Crystal	Symmetry	Functional	Remark	Elastic stiffness c11 [GPa]	Elastic stiffness c12 [GPa]	Elastic stiffness c13 [GPa]	Elastic stiffness c33 [GPa]	Elastic stiffness c44 [GPa]
SnIn2GeN4	I-42m	HSE06	doubtful: the cell is unstable against strain in DFT	194.1	109.3	118.0	154.3	-385.6
NbBiO5 (niobium bismuth oxide)	P4/n	PBEsol	doubtful: the cell is unstable against strain in DFT	38.74	63.79	46.06	157.3	-11.67